Computed values

Q: What does DFT-r2SCAN give for monoclinic Y6ZnSe3S2 in C2/m?
A: The E_f is -1.9 eV/atom.

Q: What does DFT-r2SCAN give for hexagonal HoRhSn in P-62m?
A: The CIELAB lightness is 74, the CIE a* is -3, the CIELAB b* is 0.00 and the C*_ab is 3.

Q: What does DFT-r2SCAN give for tetragonal ScPd6Sn in P4/mmm?
A: The average Bader volume of Sc is 9.9 Å^3, the average Bader volume of Pd is 16.9 Å^3 and the average Bader volume of Sn is 15.4 Å^3.

Task: estimate the r2SCAN+rVV10 result for C12H14N4O6Zn in P-1.
Answer: electron m* at 20° relative to the a axis 1.0 m_e, effective mass m_n* for electrons 8° away from [111] 2.8 m_e and electron effective mass at 25° from the b axis 4.9 m_e

Task: estimate the DFT-r2SCAN result for tetragonal WPd6Zn in P4/mmm (remark: metallic, and in good metals electrons carry most of the heat).
Answer: κ_e (Wiedemann–Franz, 300 K) 17 W/mK, bulk/shear modulus ratio 2.31, longitudinal wave speed c_L 5.00 km s⁻¹, transverse sound velocity 2.62 km s⁻¹, Debye velocity 2.93 km s⁻¹, T_Debye 356 K and minimum lattice thermal conductivity κ_min 0.95 W/mK

Task: estimate the r2SCAN+U result for ZnV3O8 in Iba2.
Answer: bulk/shear modulus ratio 2.66, longitudinal wave speed c_L 6.85 km s⁻¹, transverse sound velocity 3.43 km s⁻¹, Debye velocity 3.84 km s⁻¹, T_Debye 495 K and minimum lattice thermal conductivity κ_min 1.4 W/mK

Task: estimate the r2SCAN + SOC result for rhombohedral Na3PtIn3O8 in R-3m.
Answer: depth of the split-off band below the valence-band maximum 0.35 eV, SOC-induced valence-band spin splitting 0.00 meV, valence-band spin-splitting coefficient α 0.00 eV Å, CB spin splitting 0.00 meV and conduction-band spin-splitting coefficient α 0.00 eV Å

Task: estimate the DFT-r2SCAN result for Y4CrOS6 in Pmn21.
Answer: m_e* along c 2.2 m_e, electron effective mass along a 5.4 m_e and effective mass of electrons along the crystallographic b axis 26 m_e